amorphous InGaZnO4 quenched at 270 K/ps, O atom (bonded to 1 In, 1 Ga and 1 Zn; 2.42 Å from the defect) at interstitial H (charge -1; as a hydroxyl; nearest metals Zn at 2.5 Å, In at 2.5 Å, In at 2.7 Å, Zn at 2.7 Å and Zn at 2.8 Å)
functional: HSE06 on r2SCAN geometries
remark: such values missed their lab check; a learned potential made the glass; the structure isn't a minimum in HSE06; it may ionize in a larger cell; metals trap two of the electrons, and in HSE06 such forms are almost never as stable as charge +1; includes a lasting rearrangement of the glass
nuclear quadrupole coupling constant C_Q of ¹⁷O: 5.18 MHz